{"compound": "bare Pt(111)", "system": "one impact of a neutral 14.3 eV Xe atom, incident at 45° from the normal, on a line that passes 1.69 Å from Pt at the top and 0.41 Å from Pt at the top, slab at 0 K", "method": "r²SCAN molecular dynamics", "remark": "one trajectory, not a mean", "greatest depth of the Xe (below the host's highest atom, negative above it) [Å]": -1.75, "closest approach of the projectile to any Pt atom [Å]": 2.09, "greatest recoil energy of any of the slab's Pt atoms [eV]": 2.07}